With r2SCAN-D4//ωB97X-D3(BJ), we obtain for the gas-phase dissociative electron attachment e⁻ + Sn(NH2) → Sn + NH2⁻ (remark: not checked against measurements; an atom's spin-orbit lowering may be too small) a reaction threshold energy from thermochemistry at 0 K of 2.44 eV. Calculations on gas-phase negative ion formation via e⁻ + SnH(SiH₃) → Sn(SiH₃)⁻ + H with B2GP-PLYP-D3(BJ)//ωB97X-D3(BJ) (remark: not checked against measurements) yield a reaction threshold energy from thermochemistry at 0 K of 0.99 eV. With r2SCAN-D4//ωB97X-D3(BJ), we obtain for the reaction WSF₄(g) + e⁻ → WF₄(g) + S⁻(g) (remark: not checked against measurements) a reaction threshold energy from thermochemistry at 0 K of 3.20 eV. Calculations on gas-phase negative ion formation via e⁻ + NiOBr → NiO⁻ + Br with PBE0-D3(BJ)//ωB97X-D3(BJ) (remark: not checked against measurements; a ground state's spin is unsure) yield a reaction threshold energy from thermochemistry at 0 K of 1.66 eV. With r2SCAN-D4//ωB97X-D3(BJ), we obtain for the gas-phase ion-pair formation e⁻ + InCl3(PMe3) → InCl2(PMe3)⁺ + Cl⁻ + e⁻ (remark: not checked against measurements) a reaction threshold energy from thermochemistry at 0 K of 6.79 eV. Calculations on the gas-phase dissociative ionization e⁻ + GeCl2Br2 → GeCl2Br + Br⁺ + 2 e⁻ with CCSD(T)//ωB97X-D3(BJ) (remark: not checked against measurements) yield a reaction threshold energy from thermochemistry at 0 K of 14.85 eV. Calculations on the reaction C₂HF₃(g) + e⁻ → C₂F₃⁺(g) + H(g) + 2e⁻ (parent molecule: trifluoroethylene) with PBE0-D3(BJ)//ωB97X-D3(BJ) (remark: a ground state's spin is unsure) yield a reaction threshold energy from thermochemistry at 0 K of 14.69 eV. Calculations on the gas-phase dissociative ionization e⁻ + Ta(NMe2)4 → Ta(NMe2)3 + NMe2⁺ + 2 e⁻ with B2GP-PLYP-D3(BJ)//ωB97X-D3(BJ) (remark: not checked against measurements; a ground state's spin is unsure; the ion is taken intact, though it has a lower isomer) yield a reaction threshold energy from thermochemistry at 0 K of 12.43 eV.